Calculated properties

According to optB86b-vdW on r²SCAN geometries, Be migration by the interstitial mechanism in NbB2 [P6/mmm] (remark: not checked against measurements) has an activation energy for migration within the (001) plane of 1.50 eV, an activation energy for migration in three dimensions of 1.61 eV, a transition-state solution energy of Be, highest saddle, vs. elemental bulk Be of 6.43 eV, an energy of the true interstitial relative to the lowest-energy configuration, in which it occupies a host site of 0.78 eV and an interstitial migration energy E_m along a path that never takes a substitutional site of 0.72 eV.
At the r²SCAN+rVV10 level, the etch step H2O2(g) → H2O (near the surface, with no covalent bond to it) + O (on the site's neighbour Si and a further Si), with the surface's Si-Si and As-Si parted (the first reaction of H2O2 near the Si-Si back bond of (*Si)2(*SiH)SiH; doped with As; As in place of a subsurface Si, two bonds from the site) on hydrogen-passivated Si(100)-2×1 surface with one hydrogen atom on each dimer atom (1.18 nm² supercell) (remark: for very heavy doping, and the dopant's effect is uncertain by about 0.1 eV) shows a Δμ_⊥ per cell (initial surface → adsorbed products, outward positive) of -0.34 e Å.
At the r²SCAN+rVV10 level, the band of the O-H stretch of hydrogen-bonded OH bonded to two Hf (4 modes per cell) on hydroxylated m-HfO₂(001) (7.6 μ-OH per nm²) (1.1 nm² supercell) (remark: not checked against measurements) shows an out-of-plane IR intensity per cell of 16 km/mol.
According to r²SCAN+rVV10, polar orthorhombic Hf₀.₅Zr₀.₅O₂ (space group 29) with cation-site Eu at 6.25% and compensating O vacancies on 1.56% of the O sublattice (zero stress, one Hf₁₅Zr₁₅Eu₂O₆₃ SQS supercell, best unconstrained minimum-energy path found for switching 32 f.u.) (remark: not checked against measurements) has a ferroelectric switching energy barrier of 41.5 meV per formula unit.
At the RPBE level, a single chromium adatom at the B-type step edge, with its triangular microfacet, on hafnium (0001) (remark: the same calculation in r2SCAN+rVV10 missed its lab check on metal adatoms) shows an energy change on adsorbing a free atom at the step's foot (negative if bound) of -3.067 eV.
According to r²SCAN molecular dynamics, one impact of a neutral 25 eV Ar atom on AlN(0001), with NH2 on three in four of the top Al atoms and NH3 on the rest (incident along the normal, on a line that passes 0.88 Å from H 0.5 Å above the top and 0.77 Å from H 0.3 Å above the top, slab at 0 K, at the moment of the greatest force on the projectile) (remark: one trajectory, not a mean) has a F_projectile of 22.9 eV/Å, a distance between the projectile and the nearest N atom of 1.73 Å and a projectile depth d below the host's uppermost atom (d < 0 above it) of -1.39 Å.
At the PBE0-D3(BJ) on r²SCAN+rVV10 geometries level, the reaction Si-O + NH3 → Si-NH2 + H-O of one molecule with one Si-O bond in amorphous Zn2SiO4 (at one 1.64 Å bond picked as typical, with the attacked Si bonded to 4 O, and the leaving O to 1 Si and 2 Zn at angles of 121° and 125° to the bond) (remark: not checked against measurements; a learned potential made the glass; other bonds change too; the search is unsure in glasses with a metal) shows a pre-reaction complex (PRC) formation energy from the free gas molecule and the empty glass host of 0.81 eV.
At the PBEsol level, Mn replacing Ti at the (101) twin boundary of C54-type TiSi₂ (2.49 solute atoms per nm², with a the shortest axis and c the longest) (remark: the functionals differ on the solute's moment) shows a magnetic moment of the Mn solute of 0.54 μB.
At the r²SCAN on HSE06 geometries level, carbon incorporated on the oxygen sublattice next to iron incorporated on the gallium sublattice (C_O–Fe_Ga) in beta-gallium sesquioxide (charge +3, spin 2, on the Ga site with 6 O at a mean 2.00 Å and the O site with 3 Ga at a mean 1.87 Å, about Cs symmetry) shows a total net spin on carbon atoms of -0.01 electrons, a total net spin on iron atoms of 3.58 electrons, a total net spin on gallium atoms of 0.05 electrons and a total net spin on oxygen atoms of 0.38 electrons.
According to r²SCAN+rVV10, a polar Pca2_1 ZrO₂(001) slab between the Ti faces of two TiN(111) electrodes shorted together (8 cation planes thick, rock-salt TiN strained to fit the film, abrupt single-domain model, polarization counted from cubic fluorite, with 1/2 O removed and 1/2 N added for each outermost cation at its top interface, polarized away from the top interface, planes counted from the interface that the polarization points away from) (remark: not checked against measurements) has an out-of-plane polar displacement of cations relative to anions in cation layer 2 of 0.23 Å, an out-of-plane polar displacement of cations relative to anions in cation layer 3 of 0.24 Å, an out-of-plane polar displacement of cations relative to anions in cation layer 4 of 0.25 Å, an out-of-plane polar displacement of cations relative to anions in cation layer 5 of 0.25 Å, an out-of-plane polar displacement of cations relative to anions in cation layer 6 of 0.24 Å and an out-of-plane polar displacement of cations relative to anions in cation layer 7 of 0.23 Å.
At the HSE06 on r²SCAN geometries level, an O atom (bonded to 2 In, 1 Ga and 1 Zn; 3.94 Å from the defect) at an O vacancy holding one H (charge +1; as H on metal; the missing O was bonded to 2 In, 1 Ga and 1 Zn; nearest metals Ga at 1.8 Å, Zn at 2.1 Å, In at 2.2 Å, In at 2.5 Å and In at 3.4 Å) in a-InGaZnO (In:Ga:Zn = 3:2:1) (remark: such values missed their lab check; a learned potential made the glass) shows an oxygen-17 quadrupolar coupling C_Q of -3.86 MHz.
At the LAK on r²SCAN geometries level, an In atom (bonded to 7 O; 3.68 Å from the defect) at an O vacancy with one H 4.0 Å away (charge -1; as H on metal; the missing O was bonded to 2 In and 2 Zn; the metals nearest to the vacant site are Ga at 1.6 Å, In at 1.6 Å, Zn at 2.1 Å, Ga at 3.2 Å and Zn at 3.4 Å) in a-InGaZnO (In:Ga:Zn = 3:1:1) (remark: such values missed their lab check, which had only other elements; a learned potential made the glass; it may ionize in a larger cell; metals trap two of the electrons, and in HSE06 such forms are almost never as stable as charge +1; the sign means little, as η is near 1) shows a C_Q(¹¹⁵In) of -182 MHz.